ordered Hg0.5Zn0.5I2 (I-4)
functional: DFT-r2SCAN
calculated band gap Eg: 2.26 eV

ordered K0.5Na0.5SbSe2 (P1)
functional: DFT-HSE06
calculated band gap Eg: 1.70 eV

Mg2La3P2S2 (R-3m)
functional: r²SCAN+rVV10
calculated band gap Eg: 0.00 eV

GeSi8C9 (I-4m2)
functional: DFT-HSE06
calculated band gap Eg: 2.26 eV

PON (I212121)
functional: DFT-HSE06
calculated band gap Eg: 6.81 eV

Se3S (P3121)
functional: DFT-HSE06
calculated band gap Eg: 2.23 eV

SbAs9Cl26 (P1)
functional: DFT-HSE06
calculated band gap Eg: 2.25 eV

Pd6PH2 (Cmcm)
functional: DFT-r2SCAN
calculated band gap Eg: 0.00 eV

Hf7ScCsO16 (P1)
functional: r²SCAN0
calculated band gap Eg: 7.36 eV

Al2MgSiAs4 (I-4)
functional: G0W0 with spin-orbit coupling
calculated band gap Eg: 2.07 eV

rock-salt SrO (Fm-3m)
functional: DFT-r2SCAN
calculated band gap Eg: 3.80 eV
expt.: band gap = 5.8 eV

Ti3Ga3Na4O12I (P-43n)
functional: DD-r²SCANH with spin-orbit coupling
calculated band gap Eg: 6.45 eV

ZnAlON (Pmc21)
functional: r²SCANh
calculated band gap Eg: 3.30 eV

ordered Ga0.8Al0.2 (I4/m)
functional: DFT-PBEsol
calculated band gap Eg: 0.00 eV

Pd3K2Te4 (Fddd)
functional: DFT-HSE06
calculated band gap Eg: 0.95 eV

Bi8Sn2AuRh9Zr6Hf4 (P-4)
functional: DFT-HSE06
calculated band gap Eg: 1.21 eV

BeZnS2 (P-4m2)
functional: DD-RSH-CAM with spin-orbit coupling
calculated band gap Eg: 4.69 eV

AuAg4Sr (P-6m2)
functional: DFT-PBEsol
calculated band gap Eg: 0.00 eV

Zn3Tl2Te4 (P-3m1)
functional: DFT-HSE06
calculated band gap Eg: 0.42 eV

NbAlO3 (P-1)
functional: DFT-HSE06
calculated band gap Eg: 1.21 eV

CuZn2GaS4 (I-42m)
functional: DD-r²SCANH with spin-orbit coupling
calculated band gap Eg: 2.91 eV

MgSi(BO3)2 (R-3)
functional: DD-r²SCANH
calculated band gap Eg: 10.01 eV

SrCaTa3NbSi8O28 (P1)
functional: DFT-HSE06
calculated band gap Eg: 5.23 eV

ordered ZnSn0.5Si0.5Sb2 (I-4)
functional: DFT-HSE06
calculated band gap Eg: 0.92 eV